DFT results

r2SCAN+SOC run on Cu₃Ir₄Ge₂ (P-3m1) finished: density of states within about 0.2 eV of the Fermi level = 0.538 states/eV per atom
HSE06 hybrid DFT run on Ca₂AuZn₆ (P-3m1) (remark: doubtful) finished: density of states within about 0.2 eV of the Fermi level = 0.353 states/eV per atom